Computed values

Calculations on the intermediate in the aqueous cleavage of the Si-O bond of Si(OSiH3)(CH3)2-OSiH3 (a cluster model of a low-k organosilicate) by HF2⁻ with NH4⁺ (3 further explicit waters, etchant at 1 mol/L, its parts already together, associative path; at this point: adduct) with B3LYP-D4/C-PCM yield a Si–O_LG distance (LG: leaving group) of 1.895 angstrom, a Si-F bond length (entering group) of 1.824 angstrom and an angle θ between the newly formed bond and the bond to the leaving group (LG) of 173 degrees.
Calculations on an intermediate of the gas-phase reaction Hf(CH3O)(MeCp)2(CH3) + SiH(NH2)3 → HfH(MeCp)2(CH3) + Si(NH2)3(OCH3) (singlet, with both the old and the new bonds; second reactant: a molecular model of a hydride on nitride; surface modeled: silicon nitride) with ωB97X-D3(BJ) yield a Si-O bond distance (bond that forms during the reaction) of 1.88 angstrom and a bond order (Mayer) of the Si–O bond formed on going from reactants to products of 0.53.
With ωB97X-D3(BJ), we obtain for the protonolysis reaction Si(OCH<sub>3</sub>)<sub>4</sub>(g) + HCOOH(g) → Si(OCH<sub>3</sub>)<sub>3</sub>(OCHO)(g) + CH<sub>3</sub>OH(g) a first reactant's reacting Si–O bond length of 1.63 angstrom, a Mayer's bond order for the reacting silicon-oxygen bond in the first-listed reactant of 1.21, a Hirshfeld charge q_Si in reactant 1 of 0.55 e, a d(H–O) of the reacting bond in the second reactant of 0.97 angstrom and a Mayer bond order of the reacting H-O bond in the second reactant of 0.95.
With B3LYP-D4/C-PCM, we obtain for the intermediate formed during Si–O scission of the SiO<sub>2</sub> model cluster SiF<sub>3</sub>-OSiH<sub>3</sub> by aqueous HF (no further explicit waters, etchant at 1 mol/L, associative path; at this point: adduct) a Si–O_LG distance (LG: leaving group) of 1.937 angstrom.
With B3LYP-D4/C-PCM, we obtain for the second intermediate in the aqueous cleavage of the Si-O bond of Si(OH)3-OSi(NH2)3 (a cluster model of silicon oxynitride) by water (3 further explicit waters, in pure water, associative path; at this point: adduct) a Si–O_LG distance (LG: leaving group) of 1.809 angstrom.
With B3LYP-D4/C-PCM, we obtain for the fourth intermediate in the aqueous cleavage of the Si-O bond of Si(NH2)3-OSiH3 (a cluster model of silicon oxynitride) by HF with HCl (3 further explicit waters, etchant at 1 mol/L, its parts already together, associative path; at this point: adduct) a Si–O_LG distance (LG: leaving group) of 1.981 angstrom, a Si-F bond length (entering group) of 1.702 angstrom and an angle θ between the newly formed bond and the bond to the leaving group (LG) of 82 degrees.
With B3LYP-D4/C-PCM, we obtain for the second intermediate species formed when an aqueous HF<sub>2</sub>⁻ ion breaks the silicon–oxygen bond of the SiO<sub>2</sub> model compound Si(OSiH<sub>3</sub>)F<sub>2</sub>-OSiH<sub>3</sub> (no further explicit waters, etchant at 1 mol/L, associative path; at this point: adduct) a Si–O_LG distance (LG: leaving group) of 1.724 angstrom.
Calculations on intermediate, Si-O cleavage in Si(CH<sub>3</sub>)<sub>2</sub>(OH)-OSi(OH)<sub>3</sub> by H<sub>2</sub>F<sub>3</sub>⁻ (aq), low-k OSG cluster model (3 further explicit waters, etchant at 1 mol/L, associative path; at this point: adduct) with B3LYP-D4/C-PCM yield a Si–O_LG distance (LG: leaving group) of 2.041 angstrom, a Si-F bond length (entering group) of 1.792 angstrom and an angle θ between the newly formed bond and the bond to the leaving group (LG) of 172 degrees.